{"compound": "OH/H-terminated Si(100)-(2×1) (one of each per dimer, all OH on the same side of the dimer row)", "system": "band of the Si-H stretch of SiH bonded to three Si (2 modes per cell) at the reacting site after the step O-H* + MoO2Cl2 → O-MoO2Cl* + HCl, computational cell 1.2 nm² in area", "method": "r2SCAN+rVV10", "remark": "the product may have lower forms", "average bond length for the stretching mode [Å]": 1.490, "Cartesian IFC between the bonded atoms in the bond direction [eV/Å²]": 16.3}